r2SCAN+rVV10 run on Fr2AuBr7 (No. 139) finished: ab-plane effective electron mass = 0.26 mₑ
r²SCAN run on ScMgB (R-3m) finished: energy width ΔE of the hyperbolic window = 0.00 eV, average interband contribution to Im(ε) in the 800–2500 nm range = 26
r²SCAN run on Ba4Ir3TaO12 (No. 166) finished: effective hole mass parallel to the ab plane = 2.2 mₑ, hole mass parallel to the c-axis = 2.7 mₑ
r²SCAN run on YIrBN (P4/nmm) finished: imaginary part of the interband dielectric function at 3 eV = 8.9, imaginary part of the interband dielectric function at 5 eV = 7.7